Calculated properties

We ran r²SCAN on Y2AgGe2 [C2/m] and found that its electron occupation of the 4p subshell per germanium atom is 3.2 and its centroid of the occupied Ge 4p PDOS (EF = 0) is -2.89 eV.

When ZrRhPtCu [Pmmm] is calculated with r²SCAN, the electron occupation of the 4d subshell per zirconium atom is 3.0, the centroid of the occupied Zr 4d PDOS (EF = 0) is -3.97 eV, the electron occupation of the 4d subshell per rhodium atom is 8.4, the centroid of the occupied Rh 4d PDOS (EF = 0) is -3.17 eV, the electron occupation of the 5d subshell per platinum atom is 9.0 and the centroid of the occupied Pt 5d PDOS (EF = 0) is -4.31 eV.